First-principles data

We ran r2SCAN+U on iron(II) pyrophosphate (P2_1/c) and found that its heat of formation is -2.23 eV atom⁻¹.

When hauerite (manganese disulfide) is calculated with r²SCAN, the heat of formation is -0.72 eV atom⁻¹. As measured, MnS2 (Pa-3) has a formation enthalpy of -53.5 kcal/mol (298 K).

We ran r2SCAN+rVV10 on Cu2AlBS4 (I-4) and found that its magnetization M is 0.00 Bohr magnetons per atom.

When Cr2VO6 (P4_2/mnm) is calculated with r²SCAN, the shear modulus is 118 GPa and the tensile modulus is 306 GPa.

We ran r²SCAN on Ba6Re2ON6 (R-3) and found that its magnetization M is 0.00 Bohr magnetons per atom.

When ZnWO4 (P2/c) is calculated with r²SCAN, the electronic dielectric permittivity ε_el (r2SCAN meta-GGA) is 4.90.

We ran HSE on Ga2GeO5 (Pnnm) and found that its calculated band-gap energy is 4.51 eV.

When Cu2MgSnTe4 (I-42m) is calculated with AFQMC on cohesion (with the RPA's size correction), the auxiliary-field QMC cohesive energy E_coh is 3.108 eV atom⁻¹ and the proportion of the cohesion energy arising from correlation effects is 51 %.

When D019 Mn3Ga (P63/mmc) is calculated with DFT-LDA, the magnetization allowing for noncollinear spins is 0.00 T and the ΔE = E(FM) − E(lowest order, noncollinear included) is 161 meV per magnetic atom.

When Nb3AlC2 (P6_3/mmc) is calculated with r²SCAN, the heat of formation is -0.64 eV atom⁻¹.

When BaCaFe4O7 (Cc) is calculated with r2SCAN+U, the volume per atom is 14.0 Å^3/atom.

We ran AMSET (on r2SCAN's bands) on stannite Cu2CdSiTe4 (I-42m) and found that its μ_n in the cell is 529.1 cm²/(V s) and its hole mobility μ_p in the solar cell is 164.5 cm²/(V s).